Computed values

Y$_{12}$Co$_{5}$Sb [#71] | r2SCAN meta-GGA (remark: metallic, and in good metals electrons carry most of the heat) | bulk over shear modulus: 1.81 | longitudinal sound speed: 4.23 km/s | transverse sound speed: 2.39 km/s | mean sound speed: 2.65 km/s | Debye temperature: 271 K | minimum lattice thermal conductivity: 0.59 W/(m K)
AgGa [#166] | r2SCAN meta-GGA | absorption of a small sphere in water (400 to 700 nm): 7.2 μm²/μm³ | absorption of a small sphere in water (700 to 1350 nm): 2.3 μm²/μm³
Ba$_{6}$Bi$_{3}$Sb [#14] | r²SCAN+rVV10 shifted to the HSE06 gap | refractive index at long wavelengths: 2.97 | electronic permittivity: 8.81 | refractive index at 589 nm: 3.71 | birefringence at long wavelengths: 0.088 | birefringence at 589 nm: 0.370 | onset of direct absorption at 1 per μm: 1.18 eV
Pb$_{2}$GdSbO$_{6}$ [#12] | r2SCAN meta-GGA | effective density of valence states at 300 K: 9.7e+19 per cm³ | distance to the next valence band of its spin: 0.21 eV | distance to the valence top of the other spin: 0.00 eV
Cs$_{6}$AuBr$_{2}$Cl$_{3}$ [#12] | r²SCAN+rVV10 | volume: 43.9 Å³ per atom
MoOCl$_{3}$ [#14] | r²SCAN+U+rVV10 | elastic constant (C46): -2.2 GPa
CaPt$_{5}$As$_{2}$ [#71] | r2SCAN meta-GGA | plasma frequency: 2.66 eV | rms Fermi velocity: 2.95 ×10⁵ m/s | resistivity times mean free path: 23.4 ×10⁻¹⁶ Ω m² | lowest plasma frequency: 2.35 eV | highest plasma frequency: 3.02 eV | resistivity times mean free path along best axis: 19.8 ×10⁻¹⁶ Ω m²
Ca$_{3}$Cu$_{2}$V$_{3}$O$_{12}$ [#70] | r²SCAN+U | net magnetic moment: 0.05 μB per atom
ScSnF$_{7}$ [#4] | r2SCAN meta-GGA | mean Bader basin volume (Sc): 8.1 Å³ | mean Bader basin volume (Sn): 9.2 Å³ | mean Bader basin volume (F): 14.1 Å³
Pb$_{3}$(XeF$_{2}$)$_{11}$(PF$_{6}$)$_{6}$ [#12] | r²SCAN+SOC | valence spin splitting: 0.00 meV | valence spin splitting coefficient α: 0.00 eV Å | conduction spin splitting: 0.00 meV | conduction spin splitting coefficient α: 0.00 eV Å
CsCoNpSe$_{3}$ [#63] | r²SCAN+rVV10 | quadrupole coupling size (Co): 25.5 MHz | highest NQR line (Co): 5.25 MHz
NbO$_{2}$ [#12] | r2SCAN meta-GGA | states at the Fermi level per eV per atom of its element (Nb 4d): 0.37 | states at the Fermi level per eV per atom of its element (O 2p): 0.026
Ti$_{3}$Mn$_{2}$Al$_{3}$ [#71] | r2SCAN meta-GGA | magnetisation: 0.10 T | spin polarisation at Fermi level: -1 %
YNiZnGe$_{2}$ [#119] | r2SCAN meta-GGA | colour CIELAB (L*): 73 | colour CIELAB (a*): 2 | colour CIELAB (b*): 0.00 | colour CIELAB (C*): 2
Ag5AuGa2 [Immm] | r2SCAN meta-GGA | states at the Fermi level per eV per atom of its element (Ag 4d): 0.052 | states at the Fermi level per eV per atom of its element (Au 5d): 0.094 | states at the Fermi level per eV per atom of its element (Ga 4s): 0.12 | states at the Fermi level per eV per atom of its element (Ga 4p): 0.44
C$_{6}$H$_{3}$ClN$_{2}$O$_{4}$ [#19] | r²SCAN+rVV10 | mean electron effective mass: 5.20 electron masses
InOF [#70] | HSE06 hybrid DFT | calculated least direct gap: 3.11 eV | calculated band gap with spin-orbit coupling: 3.11 eV
NdNiSn [#62] | r2SCAN meta-GGA | states at the Fermi level: 0.78 per eV per atom
Li$_{16}$Ta$_{2}$ON$_{8}$ [#148] | r2SCAN meta-GGA | electron mass (in the ab plane): 0.79 m_e | electron mass (along c): 0.97 m_e
C$_{13}$H$_{9}$Fe$_{2}$NO$_{6}$S [#2] | r²SCAN+rVV10 | field gradient Vzz (N): -5.37 ×10²¹ V/m² | field gradient's asymmetry (N): 0.07 | quadrupole coupling size (N): 2.65 MHz | highest NQR line (N): 2.04 MHz | field gradient Vzz (S): 14.8 ×10²¹ V/m² | field gradient's asymmetry (S): 0.75
LiRuF$_{6}$ [#148] | r2SCAN meta-GGA | mean electron effective mass: 19.00 electron masses
La$_{2}$Pd$_{3}$PtAl$_{2}$ [#156] | r2SCAN meta-GGA | plasma frequency: 4.51 eV | rms Fermi velocity: 5.73 ×10⁵ m/s | resistivity times mean free path: 14.7 ×10⁻¹⁶ Ω m² | lowest plasma frequency: 3.53 eV | highest plasma frequency: 4.93 eV | resistivity times mean free path along best axis: 12.9 ×10⁻¹⁶ Ω m²
Sr$_{3}$Ag$_{2}$Ge$_{3}$ [#63] | r2SCAN meta-GGA | permittivity at 633 nm (ε1): 7.3 | permittivity at 633 nm (ε2): 15
VMn$_{2}$Co$_{5}$ [#139] | r2SCAN meta-GGA | plasma frequency: 2.83 eV | rms Fermi velocity: 2.44 ×10⁵ m/s | resistivity times mean free path: 15.9 ×10⁻¹⁶ Ω m² | lowest plasma frequency: 2.79 eV | highest plasma frequency: 2.92 eV | resistivity times mean free path along best axis: 15.6 ×10⁻¹⁶ Ω m²